Simulation summary

compound	space group	system	functional	remark	result
Bi3InSi6O18	P3	-	r²SCANh	-	computed band gap 4.08 eV
Mg3NpN4	P2/c	-	r2SCAN meta-GGA	-	volume 11.4 Å³ per atom
YSc2S4	Cmcm	-	r2SCAN meta-GGA	-	net moment 0.00 μB per atom
Ca3NiCu2	Pnma	-	r2SCAN meta-GGA	-	net moment 0.00 μB per atom
TlCu2O2	Imma	(011) surface plane	r2SCAN meta-GGA	may be polar	surface energy 0.72 J/m²
BiAs2S4	P1	-	r²SCAN+rVV10	-	volume 24.6 Å³ per atom
AgPt5Se8	F-43m	-	r2SCAN meta-GGA	-	density 9.46 g/cm³; energy above competing phases 85 meV/atom; cohesive energy 4.01 eV/atom; states at Fermi level 0.38 per eV per atom
Sc8OsAg2	C2/m	-	r2SCAN meta-GGA	-	volume 21.5 Å³ per atom
MoO2(NO3)2	P21/c	-	r²SCAN+rVV10	-	computed least direct gap 3.20 eV
NaScP2S6	P-31c	-	r²SCAN+rVV10	no self-trapped carrier was found	hole self-trapping energy 0.00 eV
Ba5Al2Si2	Immm	no spin	r2SCAN meta-GGA	-	energy of formation -0.32 eV per atom
LiScSb	P4/nmm	-	r²SCAN+rVV10	-	elongation of the equilibrium shape 1.15; flatness of the equilibrium shape 1; mean surface energy of the equilibrium shape 0.807 J/m²; formation energy of a 5 nm particle -0.723 eV per atom
Sc2Co3Ir	P6_3/mmc	(10-11) surface plane	r2SCAN meta-GGA	-	surface energy 2.25 J/m²
hexagonal InGaO3	P63/mmc	-	r2SCAN meta-GGA	-	elongation of the equilibrium shape 1.32; flatness of the equilibrium shape 1; share of the equilibrium shape on its main form of face 51 %; mean surface energy of the equilibrium shape 1.318 J/m²; formation energy of a 5 nm particle -1.848 eV per atom; sphericity of the equilibrium shape 0.93
La2C2Se	C2/c	-	r2SCAN meta-GGA	-	shear modulus 32 GPa; Young's modulus 83 GPa
La5AgTe4	C2/m	-	r2SCAN meta-GGA	-	computed band gap 0.00 eV